Calculated properties

Q: What does ωB97X-D3(BJ) give for the reactant complex of the gas-phase abstraction CuI + SiH3 → Cu + SiH3I (spin doublet)?
A: The Cu-I distance (bond that the reaction breaks) is 2.39 Å, the Cu-I Mayer bond order (bond that the reaction breaks) is 1.00, the Si-I distance (bond that the reaction forms) is 4.00 Å and the Si-I Mayer bond order (bond that the reaction forms) is 0.11.

Q: What does ωB97X-D3(BJ) give for the pre-reactive complex for the protonolysis reaction CuI + N₂H₄ → Cu(NH₂NH) + HI in the gas phase (S = 0)?
A: The Cu-I distance (bond that the reaction breaks) is 2.38 Å, the Cu-I Mayer bond order (bond that the reaction breaks) is 1.03, the H-N distance (bond that the reaction breaks) is 1.01 Å, the H-N Mayer bond order (bond that the reaction breaks) is 0.99, the Cu-N distance (bond that the reaction forms) is 1.98 Å and the Cu-N Mayer bond order (bond that the reaction forms) is 0.51.